Calculated properties

amorphous phase of In-Ga-Zn-O with 2:1:2 cation stoichiometry, melt-quench model no. 6, without defects
functional: LAK ΔSCF on r²SCAN geometries
remark: such values missed their lab check; a learned potential made the glass
change in the mean O 1s − In 3d binding energy difference relative to crystalline In<sub>2</sub>O<sub>3</sub>: 0.06 eV
offset of the mean oxygen 1s minus gallium 2p binding-energy difference from the crystalline beta-Ga<sub>2</sub>O<sub>3</sub> value: -0.31 eV
change in the mean O 1s − Zn 2p binding energy difference relative to crystalline ZnO: -0.29 eV